{"formula": "hydroxylated α-cristobalite SiO2(101) (single silanols, 4.9 OH/nm²)", "case": "band of the O-H stretch of hydrogen-bonded OH bonded to Si (one mode per cell) at the reacting site after the step O-H* + Ru(EtCp)(dmpd) → O-Ru(EtCp)* + Hdmpd (dmpd = 2,4-dimethylpentadienyl), 1.6 nm² per periodic cell", "xc": "GGA-PBEsol", "remark": "such values missed their lab check in r2SCAN+rVV10; the product may have lower forms", "harmonic wavenumber [cm-1]": 3292}
{"formula": "(001)-oriented silicon (2×1 surface, bare apart from the active site)", "case": "band of the bend of GeH bonded to three Si (2 modes per cell) at the reacting site before the step Cl* + H* → HCl(g) (at neighbouring atoms of two dimers in one row (Si-Cl and Ge-H)), 2.4 nm² per periodic cell", "xc": "GGA-PBEsol", "harmonic wavenumber (intensity-weighted mean) [cm-1]": 525}
{"formula": "InGaZnO4", "sg": "P2/m", "case": "V_Ga–Si_Ga complex, Ga and Zn ordered in rows, charge -2, C1 symmetry, local vibrational mode: the 2nd highest of 4", "xc": "r²SCAN", "remark": "its lab check passed, but had no case like this", "harmonic wavenumber [cm-1]": 857, "harmonic wavenumber (³⁰Si in place of ²⁸Si at the defect's Si) [cm-1]": 847, "harmonic wavenumber (¹⁸O in place of ¹⁶O at an O 1.65 Å from the defect's Si) [cm-1]": 840}
{"formula": "hydroxylated α-Al2O3(0001), with 15.3 bridging OH per nm²", "case": "band of the C-C stretch of CH bonded to two C and Hf (mixed with the C-C stretch of CH bonded to two C; bend of CH bonded to two C and Hf; the 3rd highest in wavenumber of 4 such; one mode per cell) at the reacting site after the step O-H* + Hf(MeCp)2Me(OMe) → O-Hf(MeCp)2(OMe)* + CH4, 1.4 nm² cell", "xc": "GGA-PBEsol", "remark": "such values missed their lab check in r2SCAN+rVV10; the product may have lower forms", "harmonic wavenumber [cm-1]": 1337}
{"formula": "4H-SiC", "sg": "P63mc", "case": "H_i–As_Si complex, 4H polytype, charge 0, Cs symmetry, local vibrational mode: the 2nd highest of 3", "xc": "RPBE at r²SCAN's lattice", "harmonic wavenumber [cm-1]": 1432}
{"formula": "beta-Si3N4", "sg": "P63/m", "case": "H_i–Ti_Si complex, charge +1, C1 symmetry, local vibrational mode: the 2nd highest of 4, a bend or wag of H across its bond to N", "xc": "RPBE at r²SCAN's lattice", "harmonic wavenumber [cm-1]": 1340}
{"formula": "amorphous HfO2 surface with 6.7 OH groups per nm²", "case": "band of the O-H stretch of OH bonded to two Hf (the 2nd highest in wavenumber of 3 such; 2 modes per cell), 1.2 nm² per periodic cell", "xc": "r²SCAN+rVV10", "remark": "such values missed their lab check in r2SCAN+rVV10; one small patch, and a learned potential made the glass", "harmonic wavenumber (intensity-weighted mean) [cm-1]": 3813, "anharmonic wavenumber (Morse estimate) [cm-1]": 3626, "harmonic wavenumber with D in place of H [cm-1]": 2776}
{"formula": "GaN(0001) covered by 3/4 ML NH2 + 1/4 ML NH3 at Ga atop sites", "case": "band of the less bonded N-H stretch of hydrogen-bonded NH2 bonded to Ga (3 modes per cell), 1.0 nm² per periodic cell", "xc": "GGA-PBEsol", "remark": "the slab has an unscreened polarization field", "harmonic wavenumber (intensity-weighted mean) [cm-1]": 3384}